Calculated properties

formula, space group, system, theory, remark, theoretical band-gap energy [eV], experiment
GeBi3SbTe7, P3m1, -3% biaxial strain in the (0001) plane, rev-vdW-DF2, -, 0.3, -
Sr₃ZnO₄, Pm3̄m, -, LDA, -, 0.0, -
NaNbN₂, R3̄m, -, GW (G0W0 from PBE), -, 1.6, -
Nb₂O₅, I4/mmm, -, HSE06@PBE, -, 2.9, Nb2O5 (amorphous): band gap = 3.4 eV
La₂YCu₃O₆, C2/m, -, r2SCAN, -, 2.8, -
Li2VNbO6, R-3, -, HSEsol, -, 2.4, -
InScO₃, R3̄c, -, PBE, -, 1.9, -
HfSiO₄, Cmmm, constrained to the TiSiO₄ lattice, WC, -, 1.6, unstrained HfSiO4 (amorphous): band gap = 6.0 eV
cotunnite-type ZrO2, Pnma, -, HSE06@PBE, -, 4.8, ZrO2 (phase not stated): band gap = 5.83 eV
MgSnO₂, P4mm, -, HSE06@PBE, -, 1.9, -
GeSb₂S₄, R3m, -, HSE06, "doubtful: the step to a band edge, which was taken from another method's bands, may not hold here", 0.3, -
InGaAl₂P₄, Cm, -, HSE06@PBE, -, 2.2, -
ordered CdSe₀.₅Te₀.₅, P3m1, constrained to the Hg₂SeTe lattice, PBE0, -, 1.4, -
NaLi₃H₈N₄, C2, at 3 GPa, HSE06, -, 4.6, -
ordered Ga₀.₇₅Al₀.₂₅As, P3m1, -, GLLB-SC, -, 1.2, "Ga0.75Al0.25As (alloy, F-43m): band gap = 1.81 eV (film, 300 K, direct, reflectivity)"
Hf2Pt2S7Se, Cm, -, PBE+rVV10L, -, 0.6, -